Calculations on the band of the symmetric Si-C stretch of CH3 bonded to Si (one mode per cell) at the reacting site after the step O-H* + SiMe3(NMe2) → O-SiMe3* + HNMe2 on low-cristobalite SiO2(101) (single-silanol coverage: 4.9 nm⁻²) (1.6 nm² per periodic cell) with HSE06-D3(BJ) (remark: not checked against measurements; the product may have lower forms; less sure, as it couples to atoms that were held) yield an infrared intensity (per cell, field normal to the surface) of 5.6 km/mol.
With r²SCAN+rVV10, we obtain for the band of the antisymmetric stretch of H bonded to Si and Sn (one mode per cell) at the reacting site after the step SnH4(g) → SnH3* + H* (at neighbouring atoms of two dimers in one row (bare Si and bare Ge)) on clean Si(001)-2×1 (2.4 nm² cell) (remark: not checked against measurements; the product may have lower forms) an infrared intensity (per cell, field normal to the surface) of 94 km/mol.
With DFT (PBEsol), we obtain for the band of the bend of OH bonded to two Al (the highest in wavenumber of 3 such; 3 modes per cell) at the reacting site before the step O-H* + Si(nPr)Cl3 → O-Si(nPr)Cl2* + HCl on hydroxyl-covered (0001) face of alpha-Al2O3 with 15.3 bridged OH groups/nm² (1.4 nm² per periodic cell) (remark: not checked against measurements) an infrared intensity (per cell, field normal to the surface) of 26 km/mol.
With r²SCAN+rVV10, we obtain for the band of the symmetric C-H stretch of CH3 bonded to Pt (3 modes per cell) at the reacting site after the step Pt(MeCp)Me3 → C9H15Pt* + H* (Pt(MeCp)Me3 dissociates at a C-H bond of the ring's methyl) on uncovered (0001) face of ruthenium (1.0 nm² per periodic cell) (remark: not checked against measurements; the product may have lower forms) an infrared intensity (per cell, field normal to the surface) of 22 km/mol.
Calculations on the band of the O-H stretch of hydrogen-bonded OH bonded to Ga and In (one mode per cell) at the reacting site before the step O-MoO2Cl* + H2O → O-MoO2(OH)* + HCl (earlier: MoO2Cl2 binds at O-H and loses Cl as HCl) on amorphous InGaZnO4 slab bearing 6.9 OH per square nanometer of surface (1.2 nm² per periodic cell) with DFT (PBEsol) (remark: not checked against measurements; one small patch, and a learned potential made the glass) yield an infrared intensity (per cell, field normal to the surface) of 110 km/mol.
Calculations on the band of the twist of NH2 bonded to Ru and Si (mixed with the wag of NH2 bonded to Ru and Si; one mode per cell) at the reacting site after the step Ru(chd)(CO)3 → Ru(chd)(CO)2* + CO (chd = 1,3-cyclohexadiene) on (0001)-oriented β-Si3N4 with 6.0 NH2 and 6.0 NH surface species per nm² (1.5 nm² per periodic cell) with r²SCAN+rVV10 (remark: not checked against measurements; the product may have lower forms) yield an infrared intensity (per cell, field normal to the surface) of 16 km/mol.